Within GGA-PBEsol, MnCo2Al (Fm-3m) (remark: doubtful) is found to have a spin polarisation near the Fermi level of 84.81 %.
Within GGA-PBEsol, Cd_Pd in Ni₇Pd (Fm3̄m) (1 of 4 replaced) (remark: doubtful: the average over energy may be far from the value at the Fermi level itself, and can even change the other way) is found to have a spin polarisation near the Fermi level of -60.81 %.
Co₂FeSi (Fm3̄m) was studied in r²SCAN (remark: doubtful), where its spin polarisation near the Fermi level equals -11.03 %.
Within r²SCAN, the (1 0 0) facet of FeGa₂Ni₅ (I4/mmm) (slab thickness = 9.2 Å) (remark: doubtful) is found to have a spin polarisation near the Fermi level of -42.25 %.